Compound & Symmetry & System & Method & Result \\
\hline
SrLa2 & P-3m1 & (10-10) surface, 9.8 Å film & hybrid DFT (HSE06) & vacuum work function 2.8 eV \\
rhombohedral TiTaC & R3m, No. 160 & Zr atom occupying a Ta lattice site (site 1 of 2), 1 out of 8 & DFT (r2SCAN) & lattice parameter along the a axis 6.144 Å; cell parameter along the c axis 15.06 Å; ⟨d$_{NN}$⟩ (dopant site, 3-fold coordination) 2.291 Å; volumetric strain based on volume per atom 1.553 % \\
trigonal TaNbCAs & P$\bar{3}$m1, No. 164 & - & HISS & density of states within about 0.4 eV of the Fermi energy 0.246 states/eV per atom \\
β-MoB$_{2}$ & - & Pd atom occupying a Mo lattice site, dopant: Pd, 7.14% & AM05 & density of states within about 0.4 eV of the Fermi energy 0.265 states/eV per atom \\
pyrite-type PbO$_{2}$ & Pa$\bar{3}$, No. 205 & Zn atom occupying a Pb lattice site, dopant: Zn, 12.5% & PBEsol+SOC & net spin magnetisation per cell 2.074 Bohr magnetons; highest spin magnetic moment among all atomic sites 0.214 Bohr magnetons; magnitude of the largest atomic orbital magnetic moment 0.007 Bohr magnetons \\
Rb$_{2}$HfCl$_{6}$ & - & (10$\bar{1}$1) slab, ≈12-Å-thick layer, film plane {111} in the underlying cubic frame, outermost Rb exchanged for Tl & DFT (PBEsol) & conduction band minimum below the vacuum level 3.5 eV \\
VPt3SSe7 & Pm & neutral S-on-Pt antisite (site 2 of 3), 24-atom cell & HSE06+D3(BJ) & net spin magnetisation per cell 2.983 Bohr magnetons; highest spin magnetic moment among all atomic sites 1.678 Bohr magnetons \\
Sr2Cu2Zn & Immm & (100) surface, 6.3 Å film & hybrid DFT (HSE06) & density of states within about 0.2 eV of the Fermi energy 0.529 states/eV per atom \\